{"formula": "amorphous In-Ga-Zn-O (In:Ga:Zn = 4:2:3)", "case": "O atom (of a hydroxyl; neighbours In at 2.08 Å (which has 5 O), In at 2.10 Å (6 O); H at 1.013 Å; 1.01 Å from the defect) at interstitial H (charge -1; as a hydroxyl; nearest metals In at 2.6 Å, In at 2.7 Å, In at 2.8 Å, In at 2.8 Å and Zn at 3.1 Å)", "xc": "HSE06 on r2SCAN geometries", "remark": "such values missed their lab check; a learned potential made the glass; it may ionize in a larger cell; metals trap two of the electrons, and in HSE06 such forms are almost never as stable as charge +1; includes a lasting rearrangement of the glass", "quadrupole coupling C_Q of ¹⁷O [MHz]": 5.98, "field-gradient asymmetry η": 0.37}
{"formula": "polar orthorhombic (Pca21) ZrO2 with N on 3.12% of the anion sites and H on 3.12% of the anion sites", "case": "stress-free, Zr32O60N2H2 cell", "xc": "HSE06", "remark": "not checked against measurements", "mean optical permittivity": 4.81}
{"formula": "solid Ru(C10H18N2P)2(nbd) (C10H18N2P has SMILES CC(C)(C)c1n[n-]c(C(C)(C)C)p1)", "case": "disordered molecular crystal modeled as ordered, space group P1̄, 2 formula units in the primitive cell", "xc": "rev-vdW-DF2", "remark": "this method missed its lab check on differences between like compounds; this functional's sublimation energies depend on the pseudopotentials", "static sublimation energy (no vibrations) [kJ/mol]": 156.5, "sublimation enthalpy at 298 K (estimated as the static energy minus 2RT) [kJ/mol]": 151.5, "energy to separate the crystal into unrelaxed molecules [kJ/mol]": 165.2, "energy change of a free molecule on relaxing from its shape in the crystal [kJ/mol]": -8.7}
{"formula": "AlMe3 adsorbed on bare rutile TiO2(110)", "case": "coverage 0.87 per nm², intact", "xc": "r2SCAN+rVV10", "remark": "not checked against measurements; partly dissociated, with a bond stretched by over 18%; depends on the slab's thickness; counts from the monomer, though the vapour can be largely dimers; at best metastable, as a reacted form is lower in r2SCAN+rVV10", "adsorption energy (negative if bound) [eV]": -1.56}
{"formula": "the gas-phase dissociative ionization e⁻ + Zn(OtBu) → Zn⁺ + OtBu + 2 e⁻", "xc": "ωB97M-V//ωB97X-D3(BJ)", "remark": "not checked against measurements", "thermochemical threshold energy at 0 K [eV]": 10.64}
{"formula": "amorphous In-Ga-Zn oxide (In:Ga:Zn = 1:1:2)", "case": "In atom (bonded to 5 O; 2.95 Å from the defect) at interstitial H (charge -1; as H on metal; nearest metals Ga at 1.6 Å, Zn at 1.9 Å, Zn at 2.3 Å, In at 3.0 Å and Zn at 3.2 Å)", "xc": "r²SCAN", "remark": "not checked against measurements; a learned potential made the glass; usually not the lowest form at this charge; includes a lasting rearrangement of the glass; without the cell's charged background, about 0.2 eV higher per unit of positive charge; with the core hole its sign may differ", "initial-state In 1s binding-energy shift (relative to its element's mean in the defect-free film) [eV]": 0.13, "initial-state In 1s binding-energy shift (relative to the same atom without the defect) [eV]": -0.20}
{"formula": "Ge(110), with one H on each top Ge atom", "case": "etch step (*Ge)(*GeH)2GeH + HF(g) → (*GeH)2GeHF + *GeH (HF breaking the Ge-Ge back bond), 1.36 nm² cell", "xc": "r2SCAN+rVV10", "remark": "so low a frequency is only rough", "lower bound on the transition state's imaginary frequency [cm-1]": 168}
{"formula": "fourth intermediate in the aqueous cleavage of the Si-N bond of Si(NH2)2(OH)-NHSiH3 (a cluster model of silicon nitride) by H2SO4", "case": "3 further explicit waters, etchant at 1 mol/L, its parts already together, associative path; at this point: adduct", "xc": "B3LYP-D4/C-PCM", "Si-N distance (bond to the leaving group) [Å]": 1.836}
{"formula": "reaction Ir(cod)(Cp)* → Ir(cyclo[CCHCHCHCH])(cod)* + H* on Ir(111)", "case": "cod: 1,5-cyclooctadiene", "xc": "rev-vdW-DF2", "remark": "this method puts whole depositions too far uphill", "reaction energy (each species adsorbed separately) [eV]": -2.82}
{"formula": "dissociation of adsorbed Ti(NH₃)I₃ into adsorbed Ti(NH₃)I₂ and I on the N/Ti-terminated TiN(100) surface", "xc": "rev-vdW-DF2", "Ti-I distance in the transition state (breaking bond) [Å]": 4.07, "magnitude of the transition state's imaginary frequency (rigid slab) [cm-1]": 24, "net Bader charge on the adsorbate in the transition state [e]": -0.36, "zero-point correction to the forward barrier [eV]": -0.01}
{"formula": "fcc Cu(111) / one sheet of 2H-MoS2 / fcc Cu(111) junction", "case": "listed from the bottom up, matched at 19:12:19 surface cells, strained by up to 0.1%, each crystal's close-packed rows turned from the last one's by 7° then 7°, the two leads twinned, taking the sheet's zigzag rows", "xc": "rev-vdW-DF2", "remark": "the same calculation in r2SCAN missed its lab check; an idealized interface", "work of adhesion (between the 2H-MoS2 and the upper Cu) [J/m²]": 0.84}
{"formula": "beta-N₄Si₃", "case": "Sn substituting for Si, defect charge -2, off-center Sn resembling an interstitial next to a vacancy, scattering by free carriers excluded, 1e20 defects per cm³, mean over crystal directions", "xc": "PBEsol (partly with r2SCAN force constants) + T-matrix and Boltzmann transport", "remark": "the same calculation in r2SCAN missed its lab check on dopants that give free carriers; the defect's scattering is probably a little low; this method makes the pure crystal's conductivity far too high", "added thermal resistivity at 300 K [m K/kW]": 13}
{"formula": "amorphous InGaZnO4 of low density (5.24 g/cm³)", "case": "O atom (bonded to 1 In, 1 Ga and 2 Zn; 2.95 Å from the defect) at an O vacancy (charge 0; the missing O was bonded to 2 Ga and 1 Zn; nearest metals Zn at 1.4 Å, Ga at 1.7 Å, Ga at 2.8 Å, Ga at 3.6 Å and In at 3.7 Å)", "xc": "LAK on r2SCAN geometries", "remark": "such values missed their lab check; a learned potential made the glass", "quadrupole coupling C_Q of ¹⁷O [MHz]": 2.51}
{"formula": "the aqueous half-reaction [AuCl(H2O)3]²⁺ + 2 e⁻ ⇌ [AuCl(H2O)] + 2 H2O", "xc": "r2SCAN-D4/SMD//B3LYP-D4 with 12 explicit outer waters", "remark": "the method's mean absolute error on like measurements is 0.30 V", "standard reduction potential vs SHE [V]": 1.17}
{"formula": "wurtzite AlN alloyed with Gd at 16.7% of the cation sites", "case": "(0001) growth plane, +3% biaxial strain, one quasi-random Al₄₀Gd₈N₄₈ simulation cell, free of domain walls", "xc": "r2SCAN+rVV10", "remark": "not checked against measurements", "elastic constant C11 [GPa]": 276, "elastic constant C12 [GPa]": 105, "elastic constant C13 [GPa]": 106, "elastic constant C33 [GPa]": 253, "elastic constant C44 [GPa]": 105}
{"formula": "interstitial H in amorphous In-Zn oxide (In:Zn = 2:1)", "case": "168-atom sample no. 4", "xc": "HSE06 (relaxed in HSE06) + transition-state theory with r2SCAN prefactors", "remark": "a learned potential made the glass; the activation energy is too high, to judge by measurements", "log10 of the defect's diffusivity in cm²/s (charge +1, at 100 °C)": -19.6, "log10 of the defect's diffusivity in cm²/s (charge +1, at 200 °C)": -15.8, "log10 of the defect's diffusivity in cm²/s (charge +1, at 300 °C)": -13.2, "log10 of the defect's diffusivity in cm²/s (charge +1, at 400 °C)": -11.5}